Calculated properties

Compound	Symmetry	System	Method	Remark	Result
indium gallium oxide (amorphous, 3 In per 1 Ga)	-	In atom (bonded to 5 O and 1 H; to 6 O without the defect; 2.34 Å from the defect) at an O vacancy holding one H (charge -1; as H on metal; the missing O was bonded to 4 In; nearest metals In at 2.0 Å, In at 2.3 Å, In at 2.3 Å, In at 2.3 Å and In at 3.6 Å)	LAK on r²SCAN geometries	such values missed their lab check, which had only other elements; a learned potential made the glass; it may ionize in a larger cell; metals trap two of the electrons, and in HSE06 such forms are almost never as stable as charge +1	QCC C_Q for In-115 197 MHz
a-Ti48Al12C40	-	quenched from the melt	DFT-PBEsol	some light atoms bonded to each other; a learned potential made the glass	density d 4.37 g cm⁻³
bare Si0.5Ge0.5(100) in the p(2×2) buckled-dimer reconstruction	-	C atom (in C8H13Pt; bonded to H and 2 C; C-C 1.37 to 1.42 Å) of reacted Pt(MeCp)Me3 (split into C8H13Pt (on Ge and Si) and CH3 (on Si)), coverage = 0.82/nm2	r²SCAN ΔSCF on r²SCAN+rVV10 geometries	its lab check passed, but had no case like this; one random arrangement of the alloy; other products may be lower; less sure, as electrons probably drifted into a level that the hole pulls down	C 1s BE (vs. E_vac of the adsorbate-free surface, one-point calibration to experiment) 289.36 eV
cyclo[CH2CH2CH2CH2CH2CH2] adsorbed on Mo/Si-terminated tetragonal MoSi2(110)	-	-	rev-vdW-DF2	this method missed its lab check on binding energies	ΔG of adsorption at 200 °C and a pressure of 10 Pa, harmonic adsorbate model 0.47 eV; ΔG of adsorption at 300 °C and a pressure of 10 Pa, harmonic adsorbate model 0.70 eV; ΔG of adsorption at 400 °C and a pressure of 10 Pa, harmonic adsorbate model 0.93 eV
the gas-phase protolysis Ru(CH3)Cp(CO)2 + HCOOH → Ru(HCOO)Cp(CO)2 + CH4	-	-	PW6B95-D3(BJ) on a saddle from the learned potential OrbMol-v2	not checked against measurements; DFT didn't confirm this saddle	ΔEel(separated reactants → TS) for step 2 of 2 on the singlet potential energy surface 94.0 kJ mol⁻¹
uncoated AlN(10-10) substrate	-	ordered monolayer of the carboxylic acid C12H24O3 (R-COOH → RCOO* + H*, R = 11-hydroxyundecyl, H* on a surface anion), molecules packed at 4.32 per nm², 2 to a cell	rev-vdW-DF2	not checked against measurements	grafting energy per molecule from the vapour onto the ungrafted surface (favourable when negative) -4.99 eV; SAM formation energy per area vs the unfunctionalized surface and gas-phase precursor (favorable when negative) -21.5 eV/nm²
indium zinc oxide (amorphous, 5 In per 1 Zn)	-	O atom (bonded to 4 In; 2.70 Å from the defect) at an O vacancy (charge 0; the missing O was bonded to 2 In and 2 Zn; nearest metals In at 1.6 Å, Zn at 1.9 Å, In at 2.2 Å, Zn at 2.7 Å and In at 3.8 Å)	LAK on r²SCAN geometries	such values missed their lab check; a learned potential made the glass; it may ionize in a larger cell	¹⁷O QCC (C_Q) 2.01 MHz
otherwise Cl-covered Si(001)-2×1	-	band of the antisymmetric Si-Cl stretch of Cl bonded to Si (one mode per cell) at the reacting site after the step SiHCl3(g) → SiHCl2* + Cl* (at the two atoms of one dimer (bare Si and bare Si)), 2.4 nm² cell	rev-vdW-DF2	the product may have lower forms	harmonic vibrational frequency 563 cm⁻¹
indium zinc oxide (amorphous, 1 In per 3 Zn)	-	Zn atom (bonded to 4 O; 2.34 Å from the defect) at an O vacancy holding two H (charge +2; as one H on metal and a hydroxyl; the missing O was bonded to 1 In and 3 Zn; nearest metals In at 1.9 Å, Zn at 2.2 Å, Zn at 2.2 Å, Zn at 2.3 Å and In at 3.3 Å)	HSE06 on r²SCAN geometries	such values missed their lab check; a learned potential made the glass	⁶⁷Zn quadrupolar coupling constant C_Q 29.4 MHz
Ru(Me-amd)2(CO)2 adsorbed on Ru(0001) precovered with 5.7 NH per nm²	-	1.59 nm² cell, Me-amd: N,N'-dimethylacetamidinate	rev-vdW-DF2	-	d_max(Ru-N) within the adsorbate 2.20 Å; d_max(Ru-C) within the adsorbate 2.11 Å; d_max(C-O) within the adsorbate 1.20 Å
wurtzite GaN	-	scandium–vacancy defect pair (Sc_Ga–V_Ga), charge 0, spin 3/2, about Cs symmetry, nucleus: Ga with 4 N at 1.92 to 1.94 Å, 3.9 Å from the atom with the most spin, mean of 2 alike	PBEsol on HSE06 geometries	-	⁶⁹Ga nuclear quadrupole coupling eQV_zz/h 10.6 MHz; Voronoi spin population of the atom -0.001 electrons
hydroxylated monoclinic HfO2 (001) facet with 7.6 μ-OH groups per nm²	-	Al atom (in AlCl2; bonded to 2 Cl, and to 3 O of the surface) of reacted AlCl3 (split into AlCl2 (on Hf and O) and Cl (on Hf)), coverage = 0.95/nm2	r²SCAN on r²SCAN+rVV10 geometries	other products may be lower	ground-state partial charge on Al from Bader analysis 2.46 e; QTAIM charge of Al in the presence of the core hole, including the hole's charge 2.78 e; gain in QTAIM electron population of the adsorbate due to the core hole (exaggerates the charge transfer) 0.32
reaction TaHCp2(NH)* → TaCp2(NH)* + H* on N-terminated ε-TaN(10-11)	-	-	RPBE//rev-vdW-DF2	-	reaction barrier measured from the adsorbed reactant 0.10 eV
c-In2O3	-	nitrogen–vacancy defect pair (N_O–V_In), In site, CN = 6 (O), d_avg = 2.19 Å, M = 0 μB (q = +2), 1 μB (q = +1)	DD-r²SCAN	it has rearranged away from the named sites; one charge is never the lowest (negative U); from an extrapolated curve; such barriers missed their lab check, and real ones can be far lower	classical barrier for electron capture at charge state +2 (configuration-coordinate diagram) 0.10 eV; Marcus electron-capture barrier, q = +2 0.10 eV
C	Fd-3m	substitutional sulfur atom (S_C), total magnetic moment 0 μB for q = +2 and 1 μB for q = +1	DFT-HSE06	such values missed their lab check	emission bandwidth at 0 K for electron capture by a center of charge +2 0.34 eV; 0 K emission peak width (FWHM) for capture of a VBM hole by the +1 charge state 0.46 eV
clean Cu(111)	-	C atom (in CH3Al; bonded to 3 H and Al) of the adsorbed product of the step AlMe2* → AlMe* + Me* (earlier: AlMe3 monomer dissociates at its bond to Me), coverage = 1.14/nm2	r²SCAN on r²SCAN+rVV10 geometries	the product may have lower forms	ground-state partial charge on C from Bader analysis -0.75 e
antipolar orthorhombic (Pbca) ZrO2 co-doped with 6.25 cat.% Mg and 6.25 cat.% Mo	-	zero external stress, random alloy modelled by one Zr28Mg2Mo2O64 SQS	HSE06 on r²SCAN+rVV10 geometries	not checked against measurements	highest occupied level relative to that of the polar Pca2_1 phase, aligned at the anions -0.12 eV; conduction-band offset relative to the polar Pca21 phase (anion-aligned) -0.07 eV
(101) surface of α-cristobalite SiO2 bearing 2.4 trimethylsiloxy and 2.4 OH groups per square nanometer	-	Cl atom (bonded to Si; accepting an H bond from O; one of 2 alike) of intact adsorbed SiCl2, coverage = 0.61/nm2	HSE06 ΔSCF on r²SCAN+rVV10 geometries	its lab check passed, but had no case like this; one of several forms of this termination; at best metastable, as a reacted form is lower	Cl 2p3/2 BE (vs. E_vac of the adsorbate-free surface, one-point calibration to experiment) 203.81 eV
alpha-Al2O3	-	substitutional tungsten impurity at the aluminum site (W_Al), best-case growth conditions for incorporation, μ_W = 0 eV and μ_Al = -3.49 eV with the elemental standard states as zero	r²SCAN with HSE06 band edges	not checked against measurements	defect formation energy ΔHD,q (q = +2, EF = EV) -4.20 eV; defect formation energy ΔHD,q (q = +1, EF = EV) -0.99 eV; defect formation energy ΔHD,q (q = 0, EF = EV) 3.36 eV; defect formation energy ΔHD,q (q = -1, EF = EV) 10.55 eV; defect formation energy ΔHD,q (q = -2, EF = EV) 18.33 eV; formation energy (EF = Eg/2) 3.07 eV
Ti_5 cluster on β-Si3N4(10-10) with 4.5 NH2 and 4.5 NH groups per nm²	-	-	r²SCAN+rVV10	this method missed its lab check; reactions weren't searched for, so a lower one may exist	energy of the surface-bond-breaking configuration relative to the lowest-energy intact configuration -4.42 eV
aqueous Ge-O scission with F⁻ as the etching species (Ge(SiH3)3-OH cluster for SiGe)	-	explicit solvation by 3 further H2O, 1 mol dm⁻³ etchant, associative mechanism as an alternative to the lowest route found	LC-ωPBE-D3(BJ)/SMD//B3LYP-D4	this method missed its lab check; rough, as a constrained structure stands in for a saddle	Gibbs free energy of activation ΔG‡ at 25 °C for the greatest climb from the reactants or any previously reached minimum 88.1 kJ mol⁻¹
indium zinc oxide (amorphous, 2 In per 1 Zn)	-	In atom (bonded to 5 O; 3.73 Å from the defect) at an O vacancy (charge +2; the missing O was bonded to 3 In and 1 Zn; nearest metals Zn at 2.0 Å, In at 2.4 Å, In at 2.5 Å, In at 2.6 Å and In at 3.3 Å)	DFT-r2SCAN	not checked against measurements; a learned potential made the glass; without the cell's charged background, about 0.2 eV higher per unit of positive charge; with the core hole its sign may differ	initial-state chemical shift of the In 1s binding energy from its mean in the defect-free film -0.25 eV; initial-state In 1s core-level binding energy shift relative to the same atom in the defect-free structure 0.12 eV
clean Mo(110)	-	band of the symmetric C-H stretch of CH3 bonded to Al (one mode per cell) at the reacting site after the step AlMe2(OiPr) → AlMe(OiPr)* + Me*, in-plane cell area of 1.1 nm²	rev-vdW-DF2	the product may have lower forms	mean bond length ⟨r⟩ of the stretching bonds 1.103 Å
rock-salt TaC	Fm-3m	Zr on Ta's site next to a vacancy of Ta, in the lowest form on its migration path	DFT-PBEsol	a rival form or path lies close; not checked against measurements	lowest principal value of the force dipole tensor (positive when it dilates the crystal) -0.3 eV; intermediate eigenvalue of the elastic dipole tensor (positive for lattice expansion) 0.8 eV; maximum eigenvalue of the elastic dipole tensor Pij (positive = expansive) 0.8 eV